PbMgOsO6 (P312) by r2SCAN meta-GGA => reflectivity for light of wavelength 450 nm 39 %, reflectivity for light of wavelength 550 nm 30 %, reflectivity for light of wavelength 633 nm 26 %, reflectivity for light of wavelength 650 nm 27 %
C14H9ClN4O5S (P-1) by r2SCAN+rVV10 => Bader partial charge averaged over C sites 0.23 e, Bader partial charge averaged over H sites 0.21 e, Bader partial charge averaged over O sites -0.64 e, Bader partial charge averaged over N sites -0.47 e, Bader partial charge averaged over S sites 0.07 e, Bader partial charge averaged over Cl sites -0.17 e
Cs₃Sr₂Cl₇ (No. 139) by r2SCAN+rVV10 shifted to the HSE06 gap => direct absorption edge (α = 1 μm⁻¹) 6.44 eV, calculated absorption onset relative to the band gap 0.13 eV, direct absorption edge (α = 10 μm⁻¹) 7.44 eV, direct-transition absorption coefficient α(589 nm) 0.00 per μm, η_max of an ideal 0.5 μm thick solar cell (direct transitions only) 0.0 %
TaNb₂In (No. 123) by r2SCAN meta-GGA => per-atom electron population of the occupied Ta(5d) states 3.9, DOS-weighted average of E − EF over occupied Ta 5d states -1.72 eV, per-atom electron population of the occupied Nb(4d) states 4.3, DOS-weighted average of E − EF over occupied Nb 4d states -1.90 eV, per-atom electron population of the occupied In(5s) states 1.0, DOS-weighted average of E − EF over occupied In 5s states -6.64 eV
rock-salt LuS (No. 225) by r2SCAN meta-GGA => bulk modulus B 111 GPa
Au₇InAl₂ (No. 139) by r2SCAN meta-GGA => absolute value of eQV_zz/h at the aluminum nucleus 3.12 MHz, highest NQR transition frequency for Al 0.936 MHz
Cu3PS4 (P-43m) by r2SCAN meta-GGA => perceptual lightness L* 63, a* (CIELAB colour) -2, yellowness (b*) -5, chroma in the CIE L*a*b* colour space 5
ordered Rb₁.₅K₀.₅O (No. 12) by r2SCAN+rVV10 => EFG Vzz (K) 0.51 ×10²¹ V/m², asymmetry parameter of the electric field gradient at K 0.50, absolute value of eQV_zz/h at the potassium nucleus 0.739 MHz, highest NQR transition frequency for K 0.384 MHz
In2GaVO6 (R3) by r2SCAN+U => second-order elastic constant C11 317 GPa, second-order elastic constant C12 192 GPa, second-order elastic constant C13 121 GPa, second-order elastic constant C33 252 GPa, second-order elastic constant C44 63.1 GPa, second-order elastic constant C14 16.1 GPa
Mg6Au5Sn (Immm) by r2SCAN meta-GGA => DOS at the Fermi level (SOC included) 0.27 per eV per atom
K₂PaS₃ (No. 12) by r2SCAN+rVV10 => energy above hull (E_hull) 0.0 meV/atom, cohesive energy (E_coh) 4.79 eV per atom, ρ 4.03 g cm⁻³, formation energy per atom including spin-orbit coupling -1.802 eV per atom
YScAu₄Al₂ (No. 166) by r2SCAN meta-GGA => volume 19 Å³/atom